First-principles data

N-decorated V_O near the interface between the (001) face of monoclinic HfO$_{2}$ and amorphous SiO$_{2}$, 5.9 Å inside the m-HfO$_{2}$ layer, measured from interface 1 / HSE06 hybrid DFT (remark: one site in one model; not checked against measurements) / passivation reaction energy (negative if exothermic) exchanging atoms with N2 molecules (Fermi level at mid-gap of monoclinic HfO2) 0.15 eV / passivation reaction energy (negative if exothermic) from NH3, releasing 3/2 H2 (Fermi level at mid-gap of monoclinic HfO2) 1.26 eV
balanced reaction 5 Ti(CH$_{3}$)Cl$_{3}$ + 11 Si$_{2}$H$_{6}$ → Ti$_{5}$Si$_{3}$ + 15 SiH$_{3}$Cl + 4 SiH$_{4}$ + 5 CH$_{4}$ (solid Ti$_{5}$Si$_{3}$, all other species gaseous) / optB88-vdW//rev-vdW-DF2 (remark: this method missed its lab check, putting depositions too far uphill) / ΔE$_{el}$ for the reaction -3.66 eV / ΔG at 200 °C with each gas at 1 bar -6.80 eV / ΔG at 300 °C with each gas at 1 bar -7.50 eV / ΔG at 400 °C with each gas at 1 bar -8.16 eV
ordered Hf$_{0.5}$Zr$_{0.5}$O$_{2}$ (space group No. 7), Hf-site Sr paired with an O-site vacancy, polar orthorhombic phase, Hf and Zr in alternate (001) planes, charge -1, spin 1/2, on the O site with 2 Hf and 1 Zr at a mean 2.11 Å, about C1 symmetry, nucleus: Zr with 7 O at 2.04 to 2.27 Å, 3.53 Å from the atom with the most spin / r²SCAN on HSE06 geometries / quadrupole interaction constant eQV_zz/h for zirconium-91 21.6 MHz / Voronoi atomic spin population ρ 0.009 electrons
gaseous MoOCl, name: chlorooxomolybdenum / binary-encounter-Bethe (BEB) theory on G0W0 levels//ωB97X-D3(BJ) (remark: not checked against measurements) / total electron impact ionisation cross-section at 70 eV 10.0 Å² / total electron impact ionisation cross-section at 100 eV 9.81 Å² / total electron impact ionisation cross-section at 200 eV 7.89 Å² / total electron impact ionisation cross-section at 500 eV 4.69 Å² / total electron impact ionisation cross-section at 1000 eV 2.86 Å²
inward transport of atomic nitrogen at the Al$_{3}$Ti (110) facet terminated by aluminum, 1.4 N nm⁻², initial state: lowest-energy site ≤ 2.15 Å deep, final state: lowest-energy site 2.15–5 Å deep / r²SCAN+rVV10 on rescaled rev-vdW-DF2 geometries (remark: not checked against measurements) / overall energy barrier without zero-point correction 1.68 eV
N-substituted m-phase HfO$_{2}$ (P21/c) with an anion-site N fraction of 3.12% and a compensating O-vacancy fraction of 1.56%, Hf$_{32}$O$_{61}$N$_{2}$ supercell in its lowest-energy orientation, clamped to the -2% biaxially strained (001) plane of the polar phase / r2SCAN meta-GGA (remark: not checked against measurements) / energy difference from the polar Pca2_1 film, E − E$_{film}$(Pca2_1) -56.5 meV per formula unit
bare AlN(10-10), surface Al atom (bonded to 3 N, and to F of the adsorbate; 0.1 Å below the adsorbate-free surface's top heavy atom) beside intact adsorbed hexafluorobutadiene, coverage 1.08 per nm² / r²SCAN+rVV10 (remark: at best metastable, as a reacted form is lower) / min. Al-N bond distance 1.78 angstrom / longest Al–N bond length 1.86 angstrom / Al–F bond length to the adsorbate 1.95 angstrom
(2×1) Si$_{0.5}$Ge$_{0.5}$(100) with one fluorine atom chemisorbed on each atom of the surface dimers, etch step (*Ge)(*Si)(*SiF)GeF + F2(g) → (*Si)(*SiF)GeF2 + *GeF (F2 breaking the Ge-Ge back bond), reactive Ge (initial bond lengths to F, Si, Si, Ge of 1.75, 2.40, 2.47, 2.43 Å), scission of the 2.43 Å bond, 1.22 nm² supercell / r²SCAN+rVV10 (remark: one random arrangement of the alloy) / length of the shorter of the two Ge-F bonds formed, in the product 1.73 angstrom / d$_{FS}$(Ge-F), longer of two new bonds 1.81 angstrom
otherwise H-terminated Si(110), gain peak (mostly the scissor of NH2 bonded to Si) in the infrared difference spectrum (after less before, reacting groups only, field normal to the surface, 20 cm-1 line width) of the step NH3(g) → NH2* + H* (at two bonded surface atoms (bare Si and bare Si)), cell covering 1.3 square nanometres / r²SCAN+rVV10 (remark: not checked against measurements; the product may have lower forms) / IR intensity increase ΔI per cell, as one line of the same peak height 6.7 km/mol
W (space group Pm-3n), A15 structure, in shear on (001) along [010], other stresses relaxed / r2SCAN meta-GGA / stiffness of the softest long-wavelength acoustic mode at a shear strain of 24.5% 29.5 GPa
amorphous In-Zn oxide (In:Zn = 1:2), Zn atom (bonded to 3 O and 1 H; to 4 O without the defect; 1.67 Å from the defect) at an O vacancy holding one H (charge -1; as H on metal; the missing O was bonded to 4 Zn; nearest metals Zn at 1.7 Å, Zn at 1.8 Å, Zn at 2.3 Å, Zn at 3.2 Å and Zn at 3.4 Å) / HSE06 on r²SCAN geometries (remark: such values missed their lab check; a learned potential made the glass; it may ionize in a larger cell; metals trap two of the electrons, and in HSE06 such forms are almost never as stable as charge +1; includes a lasting rearrangement of the glass; the sign means little, as η is near 1) / ⁶⁷Zn NMR quadrupolar coupling parameter C_Q -12.5 MHz
acid hydrolysis of the Si–N bond in the silicon nitride cluster model SiF$_{3}$-N(SiH$_{3}$)$_{2}$ by H$_{3}$O⁺ in aqueous solution, extra explicit waters: 2, etchant: 1 M, mechanism: associative / ωB97M-V/SMD//B3LYP-D4 (remark: this method missed its lab check; in ωB97M-V/SMD it lies below a neighboring minimum, so is no barrier from that side) / relative Gibbs energy of the third transition state (hydrogen transfer, 25 °C, separated reactants = 0) 34.5 kJ/mol
SiO$_{2}$ (space group No. 92), α-cristobalite structure, tension along [100] under uniaxial stress / DFT (PBEsol) / true stress in tension at 1% strain 0.47 GPa / true stress in tension at 2.5% strain 1.18 GPa / true stress in tension at 5% strain 2.50 GPa / true stress in tension at 6.2% strain 3.15 GPa / true stress in tension at 7.5% strain 4.43 GPa
Ru (space group No. 194), substitutional Mn atom, supercell with 96 lattice sites / r2SCAN meta-GGA / intermediate principal component of the force-dipole tensor -1.1 eV / largest principal component of the elastic dipole tensor P 0.3 eV
amorphous In-Ga-O with In:Ga = 2:1, O atom (bonded to 2 In and 1 Ga; to 2 In and 2 Ga without the defect; 2.13 Å from the defect) at an O vacancy holding one H (charge +1; as H on metal; the missing O was bonded to 3 In and 1 Ga; nearest metals In at 2.2 Å, In at 2.2 Å, In at 2.2 Å, Ga at 2.3 Å and Ga at 4.0 Å) / LAK on r²SCAN geometries (remark: such values missed their lab check; a learned potential made the glass) / C_Q (e²qQ/h) of ¹⁷O 5.03 MHz
isolated slab with 6 metal-atom layers built from bulk ferroelectric Pca21 Hf$_{0.5}$Zr$_{0.5}$O$_{2}$ in the (111) orientation, polar axis c, Hf and Zr in alternate planes, with 1 × (OH⁻ added on the positive face and H⁺ added on the negative face), doped with 1 La for Hf and 1 interstitial H per 45 Å² cell, dopants in the middle layers / LDA on r²SCAN+rVV10 geometries (remark: not checked against measurements) / ΔE$_{sol}$ (host + hexagonal La$_{2}$O$_{3}$ + H$_{2}$O → doped host + monoclinic HfO$_{2}$) 0.060 eV per La
wet-etch step in which aqueous F⁻ breaks the Si-O bond of the SiO$_{2}$ cluster model SiF$_{3}$-OSi(OH)$_{3}$, extra explicit waters: 4, etchant: 1 M, mechanism: associative / ωB97M-V/SMD//B3LYP-D4 (remark: this method missed its lab check) / overall free-energy barrier ΔG‡ (25 °C, largest climb from the reactants or any earlier minimum) 40.0 kJ/mol / log10(k$_{Eyring}$/s⁻¹) per bond at 25 °C with 1 mol/L etchant 5.8
p(2×2) asymmetric-dimer reconstruction of clean Ge(100), surface Ge atom (bonded to 3 Ge, and to Zr of the adsorbate; 0.3 Å below the adsorbate-free surface's top heavy atom) beside intact adsorbed ZrCl4, θ = 0.78 nm⁻² / r²SCAN ΔSCF on r²SCAN+rVV10 geometries (remark: its lab check passed, but had no case like this; a 3p hole stands in for the 3d one) / Ge 3d5/2 core-level binding energy (CLBE, from the surface's pre-adsorption vacuum level, aligned to one measured peak) 33.49 eV / Ge 3d5/2 binding energy shift relative to the substrate peak -0.31 eV / Ge 3d5/2 CLS in the initial-state approximation, relative to the substrate peak -0.29 eV / relaxation contribution to the Ge 3d5/2 chemical shift with respect to the substrate peak -0.02 eV
polar orthorhombic (Pca21) HfO2 with Y on 6.25% of the cation sites and Nb on 6.25% of the cation sites, clamped to the polar phase's (001) plane at -2% biaxial strain, in its own lowest orientation, one quasi-random Hf28Y2Nb2O64 cell / HSE06 on r²SCAN+rVV10 geometries (remark: not checked against measurements) / calculated E$_{g}$ (counting any defect levels) 4.7 eV
NiAl (space group No. 221), randomly distributed Cl_Ni substitutional defects, 6.1 defects per 100 lattice sites, i.e. 12% of the Ni sublattice / r²SCAN on PBEsol geometries (remark: many defects may have changed form on relaxing) / approximate Ni share of the projected DOS at the Fermi level 87 % / approximate Al share of the projected DOS at the Fermi level 11 % / approximate Cl share of the projected DOS at the Fermi level 2 %
amorphous multicomponent oxide with In, Ga and Zn cations in a mole ratio of 3:2:1, O atom (bonded to 1 In and 2 Ga; 2.54 Å from the defect) at an O vacancy (charge 0; the missing O was bonded to 1 In, 1 Ga and 1 Zn; nearest metals Zn at 2.1 Å, In at 2.3 Å, Ga at 2.5 Å, Ga at 2.6 Å and Zn at 3.2 Å) / HSE06 on r²SCAN geometries (remark: such values missed their lab check; a learned potential made the glass) / C_Q (e²qQ/h) of ¹⁷O 3.58 MHz
the gas-phase dissociative ionization e⁻ + SbPhCl2 → SbPhCl + Cl⁺ + 2 e⁻ / CCSD(T)//ωB97X-D3(BJ) (remark: not checked against measurements) / thermochemical threshold at 0 K 16.26 eV
a single Mg adatom at an A step (with a square microfacet) of Al(111) / r²SCAN+rVV10 / distance to the nearest Al atom at the step's foot 2.86 angstrom / absolute Hirshfeld spin magnetic moment at the base of the step 0.00 μ_B
MgO, Mg-site Hg, charge -1, spin 1/2, about Oh symmetry, nucleus: Mg with 6 O at 2.10 to 2.13 Å, 2.97 Å from the atom with the most spin, mean of 12 alike / HSE06 hybrid DFT (remark: the isotropic part lacks core polarization) / A$_{iso}$(²⁵Mg) -1.33 MHz / axial component b of the ²⁵Mg hyperfine tensor (A$_{∥}$ = A$_{iso}$ + 2b) -0.11 MHz
amorphous In-Ga-Zn oxide (In:Ga:Zn = 4:1:1), Zn atom (bonded to 4 O; 3.44 Å from the defect) at an O vacancy (charge 0; the missing O was bonded to 3 In; nearest metals In at 1.7 Å, In at 2.1 Å, In at 2.5 Å, In at 3.1 Å and In at 3.1 Å) / r2SCAN meta-GGA (remark: such values missed their lab check; a learned potential made the glass; it may ionize in a larger cell) / ⁶⁷Zn NMR quadrupolar coupling parameter C_Q -23.5 MHz / asymmetry parameter of the nuclear quadrupole interaction 0.51
α-Al2O3 (space group R-3c), Zn on Al's site next to Zr on Al's site, charge +1, spin 1/2, about C1 symmetry, nucleus: Al with 6 O at 1.85 to 1.96 Å, 1.93 Å from the atom with the most spin / PBEsol on HSE06 geometries (remark: the isotropic part lacks core polarization) / isotropic ²⁷Al HFCC -11.3 MHz / ²⁷Al dipolar hyperfine coupling b (A$_{∥}$ = a$_{iso}$ + 2b) 0.58 MHz
Aurivillius-phase SrBi$_{2}$Ta$_{2}$O$_{9}$ (space group No. 36), Bi-site Na, chemical potentials referenced to the elemental phases / r²SCAN with HSE06 band edges (remark: not checked against measurements) / defect formation energy E^f for a mid-gap Fermi level 0.34 eV / ground-state defect charge for E$_{F}$ − E$_{V}$ = E$_{g}$/2 -2 e
uncovered Cu(110) surface, reaction SiH4 → SiH3* + H* (dissociative adsorption), cell cross-section 1.08 nm² parallel to the surface / r²SCAN+rVV10 / net charge of the reacting Cu atom from Bader analysis of the transition state -0.03 e / net charge of the reacting Si atom from Bader analysis of the transition state 2.14 e / net charge of the reacting H atom from Bader analysis of the transition state -0.32 e
tetragonal SrTiO3 (space group I4/mcm), Tc on Ti's site, net spin 2 μB at charge +1 and 3 μB at charge 0 / DD-r²SCAN (remark: the carrier changes its orbital on the way; depends on the cell's size; may include a distortion of the host itself; from an extrapolated curve; such barriers missed their lab check, and real ones can be far lower) / classical h⁺ capture barrier (CCD curve crossing, q$_{initial}$ = 0) 0.16 eV
Se at the S site of monolayer GeS in its puckered, phosphorene-type phase (free-standing) / rev-vdW-DF2 (remark: not checked against measurements) / ΔH$_{f}$ for q = 0 with solid Se and α-S as reservoirs 0.21 eV
O vacancy plus H close to the interface between SiO$_{2}$ and a polar face of GaN, a-SiO$_{2}$/GaN(0001) Ga-face, interface 1, 2.5 Å into the a-SiO$_{2}$ / r2SCAN meta-GGA (remark: one site in one model; the passivant doesn't stay bonded at the defect; not checked against measurements) / H passivation (binding) energy vs. interstitial H at 3.9 Å depth in amorphous SiO$_{2}$, E$_{F}$ − E$_{V}$ = E$_{g}$/2 in GaN, positive if bound -0.28 eV / binding energy of H relative to an interstitial H 3.9 Å into the amorphous SiO$_{2}$, E$_{F}$ at the conduction-band minimum of GaN (positive = bound) 0.44 eV
HN(CH3)2 adsorbed on Ni/Si-terminated NiSi(010) (axes b < a < c) / detailed balance with unit sticking on RPBE//rev-vdW-DF2 (remark: the same calculation in rev-vdW-DF2 missed its lab check on binding energies) / base-10 logarithm of the desorption rate constant in s⁻¹ at 200 °C 12.4 / base-10 logarithm of the desorption rate constant in s⁻¹ at 300 °C 13.2 / base-10 logarithm of the desorption rate constant in s⁻¹ at 400 °C 13.7